First-principles data

Task: estimate the PBEsol+DMFT result for a (001)-oriented film of RuFeIr3 (about 10 Å thick (on the ordered crystal's own axes), with Pd for the outermost Ir).
Answer: calculated Eg 0.00 eV

Q: What does PBEsol give for monoclinic Mn5BeTe6 in Cm (remark: not the ground state)?
A: The calculated Eg is 0.00 eV.

Q: What does vdW-DF2 give for monoclinic Sc8As4S3 in C2/m?
A: The N(E) within ~0.4 eV of EF is 0.465 states/eV per atom.

Q: What does LDA give for a freestanding sheet of monoclinic BiAs3S6 in P2_1/m (1 layer) (remark: doubtful: it includes the strain energy of another functional's geometry)?
A: The formation energy per atom is -0.18 eV per atom.

Q: What does HSEsol give for monoclinic Ni3PtPd3Al in C2/c?
A: The spin polarization P close to the Fermi level is -23.59 % and the largest local magnetic moment (spin contribution) is 1.093 μ_B.

Task: estimate the r2SCAN result for a neutral Ar interstitial in YAlSi in I41md (30-atom cell).
Answer: N(E) within ~0.4 eV of EF 0.309 states/eV per atom

Task: estimate the r2SCAN result for a neutral vacancy on the titanium sublattice in tetragonal ZrTi2AgN in P4/mmm (30-atom cell).
Answer: N(E) within ~0.4 eV of EF 0.793 states/eV per atom

Q: What does HSEsol give for a sheet of HgGaTeI in P3m1 (3 layers)?
A: The electron band mass is 0.13 mₑ.